Crystal; Space group; System; Functional; Remark; Result
rhombohedral FeCo3Si4; R3, No. 146; -; v2-sregTM; -; "D(E) averaged from about 0.4 eV below to about 0.4 eV above EF 0.486 states/eV per atom; DOS spin polarization near EF -36.74 %; largest local spin magnetic moment μ_spin 0.541 Bohr magnetons"
trigonal Mo3SnS6Se2; P3m1, No. 156; point defect As_{S} (site 2 of 6), on 1 of 18 sublattice sites; DFT-HSE06; -; D(E) averaged from about 0.4 eV below to about 0.4 eV above EF 0.095 states/eV per atom
tetragonal YTaCo4B4; P4/mmm, No. 123; -; r2SCAN+rVV10; -; D(E) averaged from about 0.4 eV below to about 0.4 eV above EF 0.472 states/eV per atom
LaScPtNiZn4; Amm2; -; DFT-r2SCAN; -; "D(E) averaged from about 0.4 eV below to about 0.4 eV above EF 0.485 states/eV per atom; formation energy referenced to the Amm2 phases of La2PtNiZn4 and Sc2PtNiZn4 46.30 meV atom⁻¹"
orthorhombic Au13Ag3; Amm2, No. 38; -; r2SCAN+SOC; doubtful; D(E) averaged from about 0.4 eV below to about 0.4 eV above EF 0.268 states/eV per atom
NaBa3Ru2O9; P-3m1; Cs substituting for Ba (site 1 of 2), 1 in 6; DFT-HSE06; -; D(E) averaged from about 0.4 eV below to about 0.4 eV above EF 0.404 states/eV per atom
Ba2RhNi; R3m; neutral Ba vacancy (site 1 of 2), 28-atom cell; DFT (LDA); -; "D(E) averaged from about 0.4 eV below to about 0.4 eV above EF 1.121 states/eV per atom; total spin magnetic moment of the cell 0.001 Bohr magnetons; largest local spin magnetic moment μ_spin 0.001 Bohr magnetons"
Pt2Te; C2/m; Pb substituting for Pt (8-fold site), 1 in 24; MGGAC; -; D(E) averaged from about 0.4 eV below to about 0.4 eV above EF 0.411 states/eV per atom
4H-silver; P6_3/mmc, No. 194; point defect As_{Ag} (site 2 of 2), on 1 of 36 sublattice sites; GAM; -; D(E) averaged from about 0.4 eV below to about 0.4 eV above EF 0.276 states/eV per atom
LaCo2BP; I4mm; -; DFT (LDA); -; D(E) averaged from about 0.4 eV below to about 0.4 eV above EF 0.626 states/eV per atom
trigonal Ta2W2S3Se5; P3m1, No. 156; neutral point defect Va_{Se} (site 1 of 5), 48 atoms/cell; r2SCAN-L; -; D(E) averaged from about 0.4 eV below to about 0.4 eV above EF 0.377 states/eV per atom
monoclinic Sc4InBiO; P2_1/m, No. 11; point defect Sb_{Sc} (site 1 of 3), on 1 of 16 sublattice sites; DFT-PBEsol; -; D(E) averaged from about 0.4 eV below to about 0.4 eV above EF 0.755 states/eV per atom
Ni3AuC; Pm-3m; -; MS-PBEl; -; "D(E) averaged from about 0.4 eV below to about 0.4 eV above EF 0.912 states/eV per atom; DOS spin polarization near EF -13.53 %; largest local spin magnetic moment μ_spin 0.244 Bohr magnetons"
rhombohedral Cu3Al4; R-3m, No. 166; point defect Sn_{Al} (next to 6 Al and 6 Cu), doped with 6.25% tin; DFT-HSE06; -; D(E) averaged from about 0.4 eV below to about 0.4 eV above EF 0.264 states/eV per atom
La3Pd; Cmcm; -; DFT-r2SCAN; -; D(E) averaged from about 0.4 eV below to about 0.4 eV above EF 1.267 states/eV per atom
monoclinic In6Ga; C2/m, No. 12; point defect Si_{In} (next to 2 Ga and 10 In), on 1 of 24 sublattice sites; DFT-PBEsol; doubtful; D(E) averaged from about 0.4 eV below to about 0.4 eV above EF 0.419 states/eV per atom
tetragonal YFe2Ga2C; P4/mmm, No. 123; neutral point defect C_{Ga}, 24 atoms/cell; DFT-r2SCAN; doubtful: the cells may be in different spin or electronic states, so their differences needn't come from the stated change; "D(E) averaged from about 0.4 eV below to about 0.4 eV above EF 0.455 states/eV per atom; total spin magnetic moment of the cell 13.88 Bohr magnetons"
rhombohedral PuRh3; R-3m, No. 166; -; PBEsol+SOC; doubtful: a missing or small moment may come from starting with too little spin, or none; D(E) averaged from about 0.4 eV below to about 0.4 eV above EF 2.280 states/eV per atom
MgLa2Y; P4mm; neutral La-on-Mg antisite, 32-atom cell; DFT (LDA); -; D(E) averaged from about 0.4 eV below to about 0.4 eV above EF 1.293 states/eV per atom
orthorhombic Pd2P; Cmc2_1, No. 36; point defect Te_{P} (9-fold site), doped with 8.33% tellurium; vdW-DF; -; D(E) averaged from about 0.4 eV below to about 0.4 eV above EF 0.343 states/eV per atom
tetragonal Ti8In; I4/mmm, No. 139; -; BEEF-vdW; -; D(E) averaged from about 0.4 eV below to about 0.4 eV above EF 1.315 states/eV per atom
BaAu4In6; P-6m2; Ag substituting for In (11-fold site), 1 in 18; DFT-PBEsol; -; D(E) averaged from about 0.4 eV below to about 0.4 eV above EF 0.355 states/eV per atom
La2Pt6PdB; R-3m; -; r2SCAN+SOC; -; D(E) averaged from about 0.4 eV below to about 0.4 eV above EF 0.524 states/eV per atom
C14 TaCo2; P63/mmc; Zn substituting for Co (site 1 of 2), 1 in 24; DFT-HSE06; -; "D(E) averaged from about 0.4 eV below to about 0.4 eV above EF 0.427 states/eV per atom; DOS spin polarization near EF 6.74 %; total spin magnetic moment of the cell 56.17 Bohr magnetons; largest local spin magnetic moment μ_spin 2.248 Bohr magnetons"
cubic Ag7Sn; Fm-3m, No. 225; neutral point defect C_{i}, 32 atoms/cell; DFT-HSE06; -; D(E) averaged from about 0.4 eV below to about 0.4 eV above EF 0.218 states/eV per atom
monoclinic Sc3As2Te; C2/m, No. 12; -; MS1; -; D(E) averaged from about 0.4 eV below to about 0.4 eV above EF 0.343 states/eV per atom
tetragonal Ta3Au2; I4/mmm, No. 139; neutral point defect Va_{Ta} (next to 2 Au and 12 Ta), 25 atoms/cell; BEEF-vdW; -; D(E) averaged from about 0.4 eV below to about 0.4 eV above EF 0.625 states/eV per atom
Pt2CuAl; P4/mmm; Ge substituting for Cu, 1 in 8; r2SCAN+D3(BJ)-ATM; -; D(E) averaged from about 0.4 eV below to about 0.4 eV above EF 0.221 states/eV per atom
Ag4CuIn; P4/mmm; Mg substituting for Ag (13-fold site), 1 in 16; HSE03; doubtful; D(E) averaged from about 0.4 eV below to about 0.4 eV above EF 0.279 states/eV per atom
orthorhombic ScCo4Al8; Immm, No. 71; point defect Hg_{Al} (next to 5 Al, 4 Co and 1 Sc), on 1 of 16 sublattice sites; DFT-r2SCAN; -; D(E) averaged from about 0.4 eV below to about 0.4 eV above EF 0.647 states/eV per atom
orthorhombic NpPd5Al2; Fmmm, No. 69; -; DFT-r2SCAN; doubtful: the cell isn't fully relaxed; "D(E) averaged from about 0.4 eV below to about 0.4 eV above EF 0.451 states/eV per atom; largest local spin magnetic moment μ_spin 3.703 Bohr magnetons"
orthorhombic Sc3InO2; Pmmn, No. 59; -; AM05; -; D(E) averaged from about 0.4 eV below to about 0.4 eV above EF 0.394 states/eV per atom